First-principles data

We ran DFT (r2SCAN) on Sr4Ru4O11 in P1 and found that its calculated E$_g$ (insulating spin channel) is 0.40 eV.
We ran r2SCAN+U on BaVO$_3$ in Pm$\bar{3}$m, cubic and found that its calculated E$_g$ (insulating spin channel) is 2.60 eV.
We ran DFT (r2SCAN) on ZnF3 in R-3c and found that its calculated E$_g$ (insulating spin channel) is 7.22 eV.
When orthorhombic yttrium nickelate perovskite is calculated with r2SCAN+U, the calculated E$_g$ (insulating spin channel) is 2.88 eV.
When Gd6BiO12 in R-3 is calculated with DFT (r2SCAN), the calculated E$_g$ (insulating spin channel) is 2.84 eV.